DFT results

We ran HSE06 hybrid DFT on HgAl2Te4 (P-42m) and found that its formation energy is -0.50 eV per atom.
When IrCo3Rh8Mo4 (#8) is calculated with BEEF-vdW, the net magnetic moment is 0.19 μB per atom.